DFT results

- MgIr2Si2 in I4/mmm: DFT-PBEsol average volume per atom 15.7 Å³ per atom
- LiAgBr2 in P-4m2: r2SCAN+rVV10 enthalpy of formation -1.04 eV/atom
- CsYS2 in R-3m: DFT-r2SCAN high-frequency dielectric constant 4.56, lowest optical phonon frequency 62 1/cm, highest phonon frequency 310 1/cm
- Ga2SnI2 in I-4m2: DFT-HSE06 calculated smallest direct band-gap energy Eg,dir 0.73 eV
- Nb2TeO7 in P21/c: DFT-HSE06 calculated smallest direct band-gap energy Eg,dir 3.10 eV, calculated Eg (with SOC) 3.00 eV
- Li2Zn3Al in P63/mmc: DFT-r2SCAN energy width of the hyperbolic regime 0.00 eV, C* 3, perceptual lightness L* 88, red–green coordinate a* -3, b* color value (+ yellow, − blue) 1, minimum ħω_p over polarizations 5.40 eV
- Na2O2 (disodium peroxide) in P4/mbm: r2SCAN+rVV10 enthalpy of formation -1.17 eV/atom; vs lab value: Na2O2 (P-62m): formation enthalpy = -510.9 kJ/mol (298 K)
- KZn4SnAs2 in P-6m2: DFT-PBEsol net spin moment 0.00 μB per atom
- calcite-type InBO3 in R-3c: DFT-r2SCAN Fröhlich electron–LO-phonon coupling constant α for the conduction band 1.97, Fröhlich polaron binding energy for electrons 125.6 meV, hole Fröhlich coupling constant α 4.51, large hole polaron binding energy 298.0 meV, average LO phonon energy 62 meV, clamped-ion dielectric constant ε∞ for polaron modeling 3.42
- K2Sn2O3 in R-3m: r2SCAN, averaged at 300 K average effective mass of holes 12.12 m0
- HgTiO3 (mercury titanate) in C2/m: r2SCAN+D4 mass per unit volume 7.17 g/cc, E_hull (compound itself excluded from the hull) 22 meV/atom
- Ba2SmTaO6 in C2/m: DFT-r2SCAN low-frequency dielectric constant 37.7; vs lab value: Ba2SmTaO6 (phase not stated): static permittivity = 38 (ceramic, microwave frequency)